Simulation summary

| crystal | space group | method | result |
|---|---|---|---|
| tetragonal Ca2Ag3Al4Sn | P-4m2, no. 115 | r2SCAN | DOS at the Fermi level (SOC included) 0.36 per eV per atom |
| monoclinic ZnGa4Sn | C2/m, no. 12 | r2SCAN | DOS at the Fermi level (SOC included) 0.37 per eV per atom |
| monoclinic Pt6B | C2/c, no. 15 | r2SCAN | DOS at the Fermi level (SOC included) 0.85 per eV per atom; binding energy per atom relative to free atoms (SOC included) 5.38 eV per atom |
| tetragonal Hf4SnSi | P4/mcc, no. 124 | r2SCAN | DOS at the Fermi level (SOC included) 0.37 per eV per atom |